a-HfO2 with an OH site density of 6.7 sites/nm², reaction O-H* + HfCp(NMe2)3 → O-Hf(C5H5)(NMe2)2* + HNMe2 (HfCp(NMe2)3 = (cyclopentadienyl)tris(dimethylamido)hafnium) at a full inhibitor layer of bis(dimethylamino)dimethylsilane (bound by SiMe2(NMe2)2 + H* → SiC4H12N* + C2H7N; 1.7 per nm²), surface cell area 1.19 nm² / HSE06-D3(BJ)//r²SCAN+rVV10 (remark: not checked against measurements; a product has no bond to the surface, and might desorb; a surface atom is drawn up, over an unknown barrier; one patch of a glass that a learned potential made) / energy of the adsorbed products relative to the separated reactants -0.08 eV / ΔE, separated reactants → separated products 0.08 eV
4H-SiC, Ni(Si) center, 4H polytype, charge -1, spin 3/2, on the hexagonal site of Si, about C3v symmetry, nucleus: C with 3 Si at 1.84 to 1.85 Å and 1 Ni at 1.99 Å, 1.99 Å from the atom with the most spin / r²SCAN on HSE06 geometries / spin density integrated over the atom's Voronoi cell 0.204 electrons